Simulation summary

crystal	symmetry	case	functional	result
Rh<sub>2</sub>PtCdO<sub>6</sub>	Cmmm, orthorhombic	neutral rhodium vacancy, 30 atoms per supercell	HSE06 hybrid DFT	average DOS within approximately ±0.4 eV of the Fermi level 0.394 states/eV per atom
Al<sub>3</sub>Au<sub>4</sub>	I4/mmm, tetragonal	(110) slab, 7.3 Å thick film	SevenNet-0 (machine-learned potential)	E<sub>surf</sub> 0.40 J m⁻²